Simulation summary

strontium lead titanium oxide (SrPbTi$_{2}$O$_{6}$) (P4/mmm, No. 123), +2.25% biaxial strain in the (001) plane, other dimensions held by PET-MAD-S 1.6 (machine-learned potential) -> lowest zone-center optical phonon frequency (negative if imaginary) -232.0 1/cm
RhAuSn$_{2}$ intermetallic (P-3m1, No. 164) by PBE -> lowest zone-center optical phonon frequency (negative if imaginary) 75.62 1/cm
potassium bismuth hafnium selenide (KBiHf$_{2}$Se$_{6}$) (P4/mmm, No. 123) by MACE-MPA-0 (machine-learned potential) -> lowest zone-center optical phonon frequency (negative if imaginary) -74.38 1/cm
scandium gallium aluminum nitride (ScGaAlN$_{3}$) (I4mm, No. 107), -3% biaxial strain in the (001) plane, other dimensions held by PBEsol -> lowest zone-center optical phonon frequency (negative if imaginary) 171.7 1/cm